diffusion of the pair of substitutional Ge and a vacancy on Si sites in bulk diamond-cubic Si, charge 0
functional: PBEsol
remark: not checked against measurements
migration barrier: 0.34 eV

diffusion of the Rh self-interstitial along the coincidence interface of RhAl(110) with O-terminated α-quartz SiO2(0001), matched at 10:6 surface cells, rotated by 0°, SiO2 strained by 0.9% and -1.1%
functional: r2SCAN
remark: this method missed its lab check; an idealized interface; metastable, as the host can rebuild around the defect; not relaxed in its magnetic state
migration barrier (along [1-10]): 2.36 eV
migration barrier in the easiest direction minus the bulk's: 1.82 eV
migration barrier in the easiest direction minus the bulk's, plus the segregation energy: -4.79 eV

TiB₂ (titanium diboride) in P6/mmm, interstitial W (Wᵢ) diffusion
functional: PBEsol on r²SCAN geometries
remark: not checked against measurements
migration barrier (within the (001) plane): 2.02 eV
upper bound on the migration barrier (in all three dimensions): 2.62 eV
energy of the true interstitial above the lowest form, where it takes a host atom's site: 1.22 eV
migration barrier as a true interstitial, never resting on a host atom's site: 0.80 eV

bixbyite In2O3 in Ia-3, Fe migration by the vacancy mechanism, path: the lowest for long-range travel, on In's site, paired with a vacancy of In, charge -3
functional: PBEsol
remark: not checked against measurements
migration barrier: 1.86 eV